Q: What does one-shot HSE06 on r2SCAN+rVV10 orbitals and geometries give for a free-standing HfO2 slab (parent phase: polar orthorhombic Pca21, orientation: (001), cation layers: 6) (polar axis along c, 1×2 supercell (52 Å²) with 2 OH⁻ adsorbed on the positive surface and 2 H⁺ on the negative, 1 Ce substituting for Hf in the negative surface's outermost cation layer) (remark: not checked against measurements)?
A: The solution energy (taking up fluorite CeO2 and giving off monoclinic HfO2) is -0.480 eV per Ce.

Task: estimate the r2SCAN-D4//ωB97X-D3(BJ) result for dissociative electron attachment to gas-phase CH2FCHF2 yielding H⁻ and CHF2CHF (parent molecule: 1,1,2-trifluoroethane) (remark: not checked against measurements).
Answer: thermochemical threshold at 0 K 3.36 eV

Task: estimate the r2SCAN result for a recoiling N atom in AlN (P63mc) (wurtzite structure, bonded to 4 Al, 192-atom cell at 0 K, kicked about 3° off [000-1], 3° from pointing at a bonded neighbour, on a line that passes 0.1 Å from the Al atom 1.9 Å ahead, one trajectory after a recoil of 117 eV) (remark: not checked against measurements).
Answer: max. PE over trajectory frames (perfect lattice taken as zero) 79.09 eV

Q: What does B2GP-PLYP-D3(BJ)//ωB97X-D3(BJ) give for the gas-phase dissociative electron attachment e⁻ + SbO2Cl → SbOCl⁻ + O (remark: not checked against measurements)?
A: The thermochemical threshold at 0 K is 0.28 eV.

Task: estimate the PBEsol result for orthorhombic antipolar Hf0.5Zr0.5O2 (space group No. 61, Pbca) containing germanium on 6.25% of its cation sites (film constrained in plane to the (001) net of the polar phase, biaxially strained by +3%, own lowest-energy orientation, alloy modeled by one Hf15Zr15Ge2O64 SQS) (remark: not checked against measurements).
Answer: energy difference with respect to the film in the monoclinic phase 132.2 meV per formula unit

Q: What does ωB97X-D3(BJ) give for the activated complex in the gas-phase protolytic reaction between SiCl4 and N2H4 that yields SiCl3NHNH2 and HCl (on the singlet surface)?
A: The absolute value of the imaginary frequency is 190 cm⁻¹ and the Hirshfeld partial charge summed over the first reactant's atoms is -0.30 e.

Q: What does ωB97X-D3(BJ) give for gaseous RuCl3⁺ (triplet, cation of: ruthenium trichloride)?
A: The net atomic charge of ruthenium in the Hirshfeld scheme is 0.63 e, the Hirshfeld charge on each Cl atom is 0.12 e, the Hirshfeld spin population on the Ru atom is 1.51 and the spin population (Hirshfeld) of each chlorine atom is 0.17.

Q: What does r2SCAN give for a (111)-oriented surface of RuAl (ruthenium aluminide) (Pm-3m) (slab thickness 15.5 Å, surface cell 1×1, ions relaxed, plane spacing d = 0.86 Å at the cut, as-cut terminations Ru and Al, Ru side, Ru atom at depth 1.42 Å (outermost atom at 0)) (remark: r2SCAN probably overstates the clean faces' magnetism)?
A: The outward displacement from the ideal bulk position is 0.13 Å, the in-plane shift Δr∥ from the bulk lattice site is 0.00 Å, the Bader charge is -1.49 e, the closest Ru-Al contact is 2.53 Å and the on-site magnetic moment m is 0.68 Bohr magnetons.